First-principles data

compound & symmetry & theory & remark & result \\
\hline
C$_7$Cl$_5$N & #7 & PET-MAD-S 1.6+D3(BJ) (machine-learned potential) & - & frequency of the lowest Γ-point optical mode (negative values denote imaginary frequencies) 15.72 1/cm \\
MoCo$_2$NiSi$_5$ & #8 & HSE06 & doubtful & calculated lowest direct bandgap 0.941 eV \\
Mg$_3$La$_2$O$_6$ & #160 & GW (G0W0@HSE06) & - & calculated lowest direct bandgap 3.026 eV \\
InGaAlSb$_3$ & #8 & HSE06 & - & cell parameter a 14.72 Å; b lattice parameter 4.441 Å; unit-cell parameter c 6.287 Å; density ρ 5.153 g/cc; mean nearest-neighbour (NN) spacing 2.688 Å; conventional-cell β 115.3 degrees \\